Calculated properties

compound & system & functional & remark & Fermi contact hyperfine constant of ⁷⁵As [MHz] & axial hyperfine interaction parameter b for ⁷⁵As (where A∥ = a + 2b) [MHz] \\
\hline
ZB gallium arsenide & gallium-on-arsenic antisite, charge -1, spin 1/2, about C3v symmetry, nucleus: As with 4 Ga at 2.45 to 2.46 Å, 4.1 Å from the atom with the most spin, mean of 3 alike & PBEsol on HSE06 geometries & the isotropic part lacks core polarization; in a test radical the isotropic part was over 25% off the all-electron value & 30.7 & 15.1 \\